Simulation summary

Within r2SCAN, SrPd2Sb (Pnma) is found to have a total magnetic moment per atom of 0.0 Bohr magnetons per atom.

Si2Se (Cmcm, orthorhombic) was studied in HSE06+D3, where its total magnetic moment per atom equals 0.0 Bohr magnetons per atom.

LiVP2Se6 (C2, monoclinic) was studied in r2SCAN (remark: the magnetic order is undecided), where its total magnetic moment per atom equals 0.2 Bohr magnetons per atom.

Within r2SCAN, Ca6HfS8 (Fm-3m, cubic) is found to have a total magnetic moment per atom of 0.0 Bohr magnetons per atom.